Simulation summary

r2SCAN+D4 gives chalcopyrite cadmium silicon phosphide a hole mass (harmonic mean over directions) of 0.297 m_e. Experiment gives it a hole mass of 0.7 m_e (chalcopyrite).

WC gives AlRuNbMg [F-43m] (remark: doubtful) a hole mass (harmonic mean over directions) of 0.362 m_e.

GAM gives GaIrTiMg [F-43m] a hole mass (harmonic mean over directions) of 0.818 m_e.

vdW-DF-C09 gives BiSeCl [Pnma] a hole mass (harmonic mean over directions) of 0.870 m_e.